At the r²SCAN+rVV10 level, SrCa3Sb4S8F4 [P1] shows a B_0 of 31 GPa.

At the r²SCAN+U level, Ni₅O₇ [C2/m, #12] (temperature: 300) shows a relative weight of four-phonon processes in the scattering of heat-conducting phonons at 300 K (r2SCAN+U Boltzmann transport) of 3.1 % and a mean free path at which the normalized cumulative κ_ph reaches 0.5 at 300 K in r²SCAN+U BTE calculations of 43.5 nm.

At the r²SCAN level, La₄Bi₂Mn₂O₄Te [I4/mmm, #139] (temperature: 300) shows a τ_4ph⁻¹/τ_tot⁻¹ for heat-carrying modes (r2SCAN-BTE, T = 300 K) of 9.0 % and a phonon mean free path at 50% cumulative lattice thermal conductivity at 300 K (BTE, r2SCAN) of 15.6 nm.

According to r²SCAN, Ni₃InGa₂ [P6/mmm, #191] has a G-modulus of 70 GPa and a Young's modulus of 178 GPa.

At the r²SCAN level, Mo₂O [I4₁/amd, #141] shows a magnetization M of 0.00 Bohr magnetons per atom.

According to HSE06, Gd3LuGe4O14 [R-3m] has a calculated direct gap E_g^dir of 5.13 eV and a calculated band gap including spin-orbit coupling of 4.83 eV.

According to r²SCAN+U, CaFeScO₄ [P2₁/m, #11] has a magnetization M of 0.00 Bohr magnetons per atom.

According to r²SCAN, HfZrCu [Fmmm] (remark: the magnetic order is undecided) has a largest atom-resolved magnetic moment of 0.07 Bohr magnetons, a magnetization of 0.03 T, an unsigned degree of spin polarisation at E_F of 3 % and an energy gain of the FM state over the most stable alternative spin configuration of 1 meV per magnetic atom.

At the r²SCAN+rVV10 level, Sr₃NdGe₄O₁₂ [P4/mmm, #123] shows a B_0 of 193 GPa.

According to r²SCAN+U, Mg2VO4 [I41/amd] has a theoretical density of 3.76 g/cm^3 and a decomposition energy ΔE_d (compound minus competing phases) of 43 meV/atom. In the lab, Mg2VO4 (spinel, Fd-3m) shows a density of 3.66 g/cm³ (X-ray density).

According to r²SCAN with the gap of HSE06, with independent particles, Ac₂Ti₂O₇ [Imma, #74] has an extinction coefficient k of the film at 193 nm of 0.82 and an optical constant n of the film at a wavelength of 193 nm of 2.08.

At the rev-vdW-DF2 level, ZnMoN₂ [R3m, #160] shows a magnetization M of 0.00 Bohr magnetons per atom.

According to r²SCAN, Y5N3S2 [R-3m] has a theoretical density of 5.35 g/cm^3, a decomposition energy ΔE_d (compound minus competing phases) of 5 meV/atom, a cohesive energy E_c of 6.16 eV per atom and an electronic DOS g(E_F) of 0.24 per eV per atom.

At the HSE06 level, Ba₃PdO₄ [Immm, #71] shows a calculated direct gap E_g^dir of 3.32 eV and a calculated band gap including spin-orbit coupling of 3.31 eV.

According to Boltzmann equation in r²SCAN+rVV10, ordered In₀.₅Al₀.₅P [I-42d, #122] (temperature: 300) has a directionally averaged lattice thermal conductivity κ_L at 300 K from the r2SCAN phonon BTE of 28.42 W/(m K), a minimum principal component of κ_ph(300 K) from the BTE at the r²SCAN level of 28.33 W/(m K), a lattice thermal conductivity anisotropy ratio κ_max/κ_min at 300 K (BTE, r2SCAN) of 1.01, an average frequency-normalised phonon linewidth at 300 K (Boltzmann transport, r2SCAN) of 0.58 % and a fraction of the phonon thermal conductivity carried by interband tunneling at 300 K (r2SCAN BTE) of 0.54 %.

At the r²SCANh level, Na₂Zn₄W₄SiO₁₆F₆ [C2/m, #12] shows an ε_inf of 3.50, a wavenumber of the lowest optical phonon at the Γ point of -50 cm-1 and a highest zone-centre phonon wavenumber with the longitudinal-optical (LO) correction of 936 cm-1.